{"formula": "BaV4O9", "sg": "P2/c", "case": "at 600 K", "xc": "r2SCAN+U", "cubic anharmonic force as a percentage of the harmonic force at classical thermal displacements": 23, "percentage contribution of four-phonon processes to the scattering of heat-carrying phonons": 14, "Wigner coherence term as a percentage of total κ_L": 29}
{"formula": "BaMnAlF7", "sg": "C2/c", "case": "at 300 K", "xc": "r2SCAN+U", "cubic anharmonic force as a percentage of the harmonic force at classical thermal displacements": 17, "percentage contribution of four-phonon processes to the scattering of heat-carrying phonons": 23, "Wigner coherence term as a percentage of total κ_L": 54}
{"formula": "orthorhombic Rb2SiAs2", "sg": "Ibam", "case": "T/K = 300", "xc": "r2SCAN+rVV10", "cubic anharmonic force as a percentage of the harmonic force at classical thermal displacements": 21, "percentage contribution of four-phonon processes to the scattering of heat-carrying phonons": 9, "Wigner coherence term as a percentage of total κ_L": 7}
{"formula": "Ce4N2Se3", "sg": "C2/c", "case": "at 600 K", "xc": "r²SCAN", "cubic anharmonic force as a percentage of the harmonic force at classical thermal displacements": 22, "percentage contribution of four-phonon processes to the scattering of heat-carrying phonons": 14, "Wigner coherence term as a percentage of total κ_L": 17}
{"formula": "tetragonal AgAlSnTe4", "sg": "I-4", "case": "T/K = 600", "xc": "r2SCAN+rVV10", "cubic anharmonic force as a percentage of the harmonic force at classical thermal displacements": 29, "percentage contribution of four-phonon processes to the scattering of heat-carrying phonons": 27, "Wigner coherence term as a percentage of total κ_L": 8}
{"formula": "alpha-Fe2O3", "sg": "R-3c", "case": "at 300 K", "xc": "r2SCAN+U", "cubic anharmonic force as a percentage of the harmonic force at classical thermal displacements": 15, "percentage contribution of four-phonon processes to the scattering of heat-carrying phonons": 5, "Wigner coherence term as a percentage of total κ_L": 3}
{"formula": "Sr6TaO8", "sg": "Fm-3m", "case": "at 300 K", "xc": "r²SCAN", "cubic anharmonic force as a percentage of the harmonic force at classical thermal displacements": 21, "percentage contribution of four-phonon processes to the scattering of heat-carrying phonons": 8, "Wigner coherence term as a percentage of total κ_L": 12}
{"formula": "alpha-terbium(III) sulfide", "case": "T/K = 300", "xc": "r²SCAN", "cubic anharmonic force as a percentage of the harmonic force at classical thermal displacements": 16, "percentage contribution of four-phonon processes to the scattering of heat-carrying phonons": 6, "Wigner coherence term as a percentage of total κ_L": 9}
{"formula": "monoclinic Cu4FeGe2S7", "sg": "C2", "case": "T/K = 300", "xc": "r²SCAN", "cubic anharmonic force as a percentage of the harmonic force at classical thermal displacements": 21, "percentage contribution of four-phonon processes to the scattering of heat-carrying phonons": 12}
{"formula": "trigonal CoPt2O6", "sg": "P-31m", "case": "T/K = 600", "xc": "r2SCAN+U", "cubic anharmonic force as a percentage of the harmonic force at classical thermal displacements": 18, "percentage contribution of four-phonon processes to the scattering of heat-carrying phonons": 11, "Wigner coherence term as a percentage of total κ_L": 3}
{"formula": "orthorhombic NaLi3Si6", "sg": "Pnma", "case": "T/K = 600", "xc": "r²SCAN", "cubic anharmonic force as a percentage of the harmonic force at classical thermal displacements": 29, "percentage contribution of four-phonon processes to the scattering of heat-carrying phonons": 16, "Wigner coherence term as a percentage of total κ_L": 30}
{"formula": "monoclinic CsUO3F", "sg": "P2_1/m", "case": "T/K = 300", "xc": "r²SCAN", "cubic anharmonic force as a percentage of the harmonic force at classical thermal displacements": 16, "percentage contribution of four-phonon processes to the scattering of heat-carrying phonons": 13, "Wigner coherence term as a percentage of total κ_L": 14}
{"formula": "tetragonal NaMnAs", "sg": "P4/nmm", "case": "T/K = 300", "xc": "r²SCAN", "cubic anharmonic force as a percentage of the harmonic force at classical thermal displacements": 21, "percentage contribution of four-phonon processes to the scattering of heat-carrying phonons": 12, "Wigner coherence term as a percentage of total κ_L": 2}
{"formula": "monoclinic Ba2CaP2", "sg": "P2_1/c", "case": "T/K = 300", "xc": "r2SCAN+rVV10", "cubic anharmonic force as a percentage of the harmonic force at classical thermal displacements": 18, "percentage contribution of four-phonon processes to the scattering of heat-carrying phonons": 8, "Wigner coherence term as a percentage of total κ_L": 17}
{"formula": "orthorhombic CuRhSnS4", "sg": "Imma", "case": "T/K = 300", "xc": "r²SCAN", "cubic anharmonic force as a percentage of the harmonic force at classical thermal displacements": 15, "percentage contribution of four-phonon processes to the scattering of heat-carrying phonons": 9, "Wigner coherence term as a percentage of total κ_L": 2}
{"formula": "orthorhombic Sc2CrTeO8", "sg": "Cmmm", "case": "T/K = 600", "xc": "r²SCAN", "cubic anharmonic force as a percentage of the harmonic force at classical thermal displacements": 20, "percentage contribution of four-phonon processes to the scattering of heat-carrying phonons": 7, "Wigner coherence term as a percentage of total κ_L": 9}
{"formula": "orthorhombic CaRh2O4", "sg": "Pnma", "case": "T/K = 600", "xc": "r²SCAN", "cubic anharmonic force as a percentage of the harmonic force at classical thermal displacements": 19, "percentage contribution of four-phonon processes to the scattering of heat-carrying phonons": 25, "Wigner coherence term as a percentage of total κ_L": 10}
{"formula": "monoclinic CuZn(SO4)2", "sg": "P2_1/c", "case": "T/K = 600", "xc": "r²SCAN", "cubic anharmonic force as a percentage of the harmonic force at classical thermal displacements": 18, "percentage contribution of four-phonon processes to the scattering of heat-carrying phonons": 24, "Wigner coherence term as a percentage of total κ_L": 38}
{"formula": "trigonal Ag2ScAlO4", "sg": "P-3m1", "case": "T/K = 300", "xc": "r²SCAN", "cubic anharmonic force as a percentage of the harmonic force at classical thermal displacements": 16, "percentage contribution of four-phonon processes to the scattering of heat-carrying phonons": 13, "Wigner coherence term as a percentage of total κ_L": 1}
{"formula": "orthorhombic MgTa2O6 (magnesium tantalate)", "sg": "Pbcn", "case": "T/K = 300", "xc": "r²SCAN", "cubic anharmonic force as a percentage of the harmonic force at classical thermal displacements": 14, "percentage contribution of four-phonon processes to the scattering of heat-carrying phonons": 3, "Wigner coherence term as a percentage of total κ_L": 7}
{"formula": "tetragonal LiHgPS4", "sg": "I-4", "case": "T/K = 300", "xc": "r²SCAN", "cubic anharmonic force as a percentage of the harmonic force at classical thermal displacements": 19, "percentage contribution of four-phonon processes to the scattering of heat-carrying phonons": 35, "Wigner coherence term as a percentage of total κ_L": 18}
{"formula": "cubic HgCd7Te8", "sg": "F-43m", "case": "T/K = 300", "xc": "r2SCAN+rVV10", "cubic anharmonic force as a percentage of the harmonic force at classical thermal displacements": 26, "percentage contribution of four-phonon processes to the scattering of heat-carrying phonons": 32}
{"formula": "trigonal Cs3RbK2Bi2", "sg": "P3m1", "case": "T/K = 300", "xc": "r2SCAN+rVV10", "cubic anharmonic force as a percentage of the harmonic force at classical thermal displacements": 26, "percentage contribution of four-phonon processes to the scattering of heat-carrying phonons": 15, "Wigner coherence term as a percentage of total κ_L": 19}
{"formula": "KSrBe2(BO3)2F", "sg": "P63/m", "case": "at 300 K", "xc": "r²SCAN", "cubic anharmonic force as a percentage of the harmonic force at classical thermal displacements": 14, "percentage contribution of four-phonon processes to the scattering of heat-carrying phonons": 19, "Wigner coherence term as a percentage of total κ_L": 19}
{"formula": "A15 Mo3Ge", "sg": "Pm-3n", "case": "T/K = 300", "xc": "r²SCAN", "cubic anharmonic force as a percentage of the harmonic force at classical thermal displacements": 10, "percentage contribution of four-phonon processes to the scattering of heat-carrying phonons": 4, "Wigner coherence term as a percentage of total κ_L": 2}
{"formula": "orthorhombic P2S3 (diphosphorus trisulfide)", "sg": "Pmn2_1", "case": "T/K = 300", "xc": "r2SCAN+rVV10", "cubic anharmonic force as a percentage of the harmonic force at classical thermal displacements": 16, "percentage contribution of four-phonon processes to the scattering of heat-carrying phonons": 8, "Wigner coherence term as a percentage of total κ_L": 4}
{"formula": "beta-strontium orthosilicate", "case": "T/K = 300", "xc": "r²SCAN", "cubic anharmonic force as a percentage of the harmonic force at classical thermal displacements": 15, "percentage contribution of four-phonon processes to the scattering of heat-carrying phonons": 12, "Wigner coherence term as a percentage of total κ_L": 24}
{"formula": "CsTi2Cl7", "sg": "P2/c", "case": "at 300 K", "xc": "r2SCAN+U+rVV10", "cubic anharmonic force as a percentage of the harmonic force at classical thermal displacements": 21, "percentage contribution of four-phonon processes to the scattering of heat-carrying phonons": 13, "Wigner coherence term as a percentage of total κ_L": 17}
{"formula": "Ca2Cr3O8", "sg": "P-1", "case": "at 600 K", "xc": "r2SCAN+U", "cubic anharmonic force as a percentage of the harmonic force at classical thermal displacements": 21, "percentage contribution of four-phonon processes to the scattering of heat-carrying phonons": 7, "Wigner coherence term as a percentage of total κ_L": 13}
{"formula": "triclinic FeAl2Se3S", "sg": "P1", "case": "T/K = 600", "xc": "r²SCAN", "cubic anharmonic force as a percentage of the harmonic force at classical thermal displacements": 26, "percentage contribution of four-phonon processes to the scattering of heat-carrying phonons": 17, "Wigner coherence term as a percentage of total κ_L": 3}
{"formula": "cubic TiCoRuAl", "sg": "F-43m", "case": "T/K = 600", "xc": "r²SCAN", "cubic anharmonic force as a percentage of the harmonic force at classical thermal displacements": 13, "percentage contribution of four-phonon processes to the scattering of heat-carrying phonons": 9, "Wigner coherence term as a percentage of total κ_L": 1}
{"formula": "cubic Gd2Ge2O7 (gadolinium pyrogermanate)", "sg": "Fd-3m", "case": "T/K = 300", "xc": "r²SCAN", "cubic anharmonic force as a percentage of the harmonic force at classical thermal displacements": 12, "percentage contribution of four-phonon processes to the scattering of heat-carrying phonons": 12, "Wigner coherence term as a percentage of total κ_L": 10}